Calculated properties

Within r2SCAN+rVV10 on rev-vdW-DF2 geometries, an ordered monolayer of the carboxylic acid C19H38O2 (R-COOH → RCOO* + ½ H2, R = octadecyl) on clean Co(0001) single-crystal surface (4.76 molecules per nm², 1 per cell) (remark: not checked against measurements; uncertain by about 0.2 μB) is found to have a change in the ferromagnetic slab's spin moment on coating of 0.2 μB per molecule.